Computed values

isolated slab with 8 metal-atom layers built from bulk P42/nmc HfO$_{2}$ in the (110) orientation, 3.6 × 3.6 × 5.2 Å cell setting, bare surfaces, lateral lattice parameters relaxed, areas from the unrelaxed slab / one-shot HSE06 on r²SCAN+rVV10 orbitals and geometries (remark: not checked against measurements; the k-mesh can miss a band edge) / mean electron affinity χ of the two faces, referenced to the bulk conduction band minimum: 2.74 eV
isolated slab with 8 metal-atom layers built from bulk P42/nmc ZrO$_{2}$ in the (100) orientation, indexing cell: 3.6 × 3.6 × 5.2 Å, surface substitution: 3 O by 2 N, substitutions per face: 1 per 37 Å² cell / HSE06 on r²SCAN+rVV10 geometries (remark: not checked against measurements; it may have no barrier to the lower form; only metastable; the k-mesh can miss a band edge) / mean electron affinity χ of the two faces, referenced to the bulk conduction band minimum: 1.34 eV